First-principles data

Calculations on one H atom on free-standing pristine monolayer 1H-MoS2 with r²SCAN+rVV10 (remark: r2SCAN+rVV10 missed the one such barrier measured) yield an energy of the penetration transition state with respect to the isolated atom of 0.22 eV and a saddle-point energy for passage through the sheet, referenced to ½ H₂ of 2.55 eV.
With RPBE-D3(0) on r²SCAN+rVV10 geometries, we obtain for one N atom on free-standing monolayer 1H-MoS2 with two S vacancies, one in each face and as close as they can be (remark: r2SCAN+rVV10 missed the one such barrier measured; bonds of the sheet break open; partly strain, at r2SCAN+rVV10's lattice constant) an energy of the penetration transition state with respect to the isolated atom of -6.11 eV, a saddle-point energy for passage through the sheet, referenced to ½ N₂ of -1.08 eV and an energy at the highest point of the path through the sheet, relative to an adatom on the pristine sheet of -4.69 eV.
Calculations on Zr/1T-HfS₂ monolayer with one upper-face S monovacancy (one Zr atom, no substrate) with r²SCAN+rVV10 (remark: this method missed its lab check; may not be converged) yield a transition-state energy relative to the isolated atom, for passage through the sheet of -2.48 eV, an E_f of the penetration transition state (μ_Zr = bulk Zr) of 3.48 eV and an energy change from an adatom on the pristine sheet to the transition state for crossing the sheet of 2.30 eV.
With r²SCAN+rVV10, we obtain for atomic silicon (one atom) on free-standing perfect graphene (remark: r2SCAN+rVV10 missed the one such barrier measured; bonds of the sheet break open) an energy of the penetration transition state with respect to the isolated atom of 6.02 eV.
Calculations on single Nb atom on free-standing monolayer 1H-MoTe₂ with one Te of the top layer substituted by O with RPBE on r²SCAN+rVV10 geometries (remark: the same calculation in r2SCAN+rVV10 missed its lab check; the top is a crossing of two electronic states) yield a transition-state energy relative to the isolated atom, for passage through the sheet of -0.78 eV and an energy change from an adatom on the pristine sheet to the transition state for crossing the sheet of 0.92 eV.
Calculations on Sc/h-BN free-standing monolayer with a pentagon-heptagon grain boundary, tilt angle 21.8°, homoelemental N-N bonds (one Sc atom) with HSE06+rVV10 on r²SCAN+rVV10 geometries (remark: the same calculation in r2SCAN+rVV10 missed its lab check; the highest hop lies on one face, not in the crossing) yield a transition-state energy relative to the isolated atom, for passage through the sheet of 0.12 eV and an energy change from an adatom on the pristine sheet to the transition state for crossing the sheet of 0.41 eV.